First-principles data

Q: What does transition-state theory on r²SCAN+rVV10 give for the reaction AlMe2(OiPr) → AlC4H10O* + CH3* (AlMe2(OiPr) = isopropoxodimethylaluminium) at a full inhibitor layer of aniline (bound by aniline → C6H6N* + ½ H2; 2.0 per nm²) on bare W(110) surface (surface cell area 1.48 nm², p = 10 Pa) (remark: not checked against measurements; a higher saddle may lie on the way; with estimated vibrations)?
A: The E_a(from adsorbed state, 250 °C) in the Arrhenius rate law is 0.17 eV, the log₁₀ of the Arrhenius prefactor for the surface reaction starting from the adsorbed state, in s⁻¹, at 250 °C is 13.1, the log10 of the surface reaction rate constant relative to the adsorbed state, k in s⁻¹, T = 250 °C is 11.4, the log10 of the reverse rate constant in s⁻¹ at 250 °C is 10.3 and the log10(r_fwd / s⁻¹) per site at 250 °C, reverse reaction neglected is 4.3.

Q: What does transition-state theory on optB88-vdW//r²SCAN+rVV10 give for the reaction C3H9Si* + H2 → C3H10Si + H* at a full inhibitor layer of (diethylamino)trimethylsilane (bound by SiMe3(NEt2) + H* → SiC3H9* + C4H11N; 0.7 per nm²) on amorphous SiO2 with a methylated surface, used as a model of SiOCH, having 2.8 Si-CH3 and 1.4 OH per square nanometer (surface cell area 1.45 nm², p = 10 Pa) (remark: r2SCAN+rVV10 missed its lab check on layers' densities and losses; one patch of a glass that a learned potential made; the slab may have a lower form)?
A: The E_a(from adsorbed state, 250 °C) in the Arrhenius rate law is 2.61 eV, the log10 of the surface reaction rate constant relative to the adsorbed state, k in s⁻¹, T = 250 °C is -14.7, the log10 of the reverse rate constant in s⁻¹ at 250 °C is -3.0, the −k_B d ln k_des/d(1/T) of the gaseous product at 250 °C is 0.52 eV, the log10 k in s⁻¹ for the product desorption step at 250 °C is 10.7 and the log10 of the reaction probability at 250 °C is -27.2.

Task: estimate the transition-state theory on optB88-vdW//r²SCAN+rVV10 result for the reaction MoCl5 → MoCl4* + Cl* at a full inhibitor layer of trichloro(propyl)silane (bound by Si(nPr)Cl3 → SiC3H7Cl2* + Cl*; 1.7 per nm²), less one molecule per cell, on bare (100) face of TiN (surface cell area 1.78 nm², p = 10 Pa) (remark: not checked against measurements; an unconfirmed saddle; its electronic state is in doubt; with estimated vibrations).
Answer: E_a(from adsorbed state, 400 °C) in the Arrhenius rate law 0.97 eV, log10 of the surface reaction rate constant relative to the adsorbed state, k in s⁻¹, T = 400 °C 6.0, log10 of the reverse rate constant in s⁻¹ at 400 °C 6.1 and log10(r_fwd / s⁻¹) per site at 400 °C, reverse reaction neglected 4.1

Task: estimate the transition-state theory on HSE06-D3(BJ)//r²SCAN+rVV10 result for the reaction MoF6 → MoF5* + F* (with one of the surface's O pulled off it and onto the Mo in the product's settled form) on amorphous HfO2 with 6.7 F per nm² (1.19 nm² cell, gas at 10 Pa) (remark: r2SCAN+rVV10 missed its lab check on sticking probabilities; includes a rearrangement of the surface; one patch of a glass that a learned potential made; the slab has a lower form).
Answer: E_a(from adsorbed state, 250 °C) in the Arrhenius rate law 0.07 eV, log10 of the surface reaction rate constant relative to the adsorbed state, k in s⁻¹, T = 250 °C 12.5 and log10(r_fwd / s⁻¹) per site at 250 °C, reverse reaction neglected 4.2